When AgAl(CO3)(OH)2 (Imma) is calculated with r2SCAN+rVV10, the volume per atom is 10 Å^3/atom.

When K₂Pt₅Cu₄₃ (P3) is calculated with r²SCAN, the density is 8.95 g/cm3, the formation energy with respect to competing phases is 28 meV/atom, the crystal binding energy relative to isolated atoms is 3.99 eV/atom and the N(E_F) is 0.31 per eV per atom.

We ran DD-r2SCANH with spin-orbit coupling on ZnAlMoO4 (P-4m2) and found that its excess of the smallest direct bandgap over the fundamental bandgap at the DD-r2SCANH level is 0.09 eV.

When Li₁₅CrO₈ (Cm) is calculated with r²SCAN, the density is 2.44 g/cm3, the formation energy with respect to competing phases is 224 meV/atom and the crystal binding energy relative to isolated atoms is 3.81 eV/atom.

When NaCaAlTeO₆ (P2₁) is calculated with r2SCAN+rVV10, the bulk modulus is 173 GPa.

When a neutral O vacancy in PbBe4TiO7 (P63mc) is calculated with r²SCAN, the M_tot(with vacancy) − M_tot(pristine) is 0.00 μ_B.

We ran r²SCAN on the (100) surface of Y2SiO5 (P21/c) and found that its valence band maximum below the vacuum level is 5.8 eV.

We ran band alignment in G0W0 (on r2SCAN's bands) on the (001) surface plane of CaAlGeN₃ (P2₁) and found that its G0W0 ionization potential of the most stable surface is 5.55 eV and its G0W0 electron affinity of the most stable surface is 0.49 eV.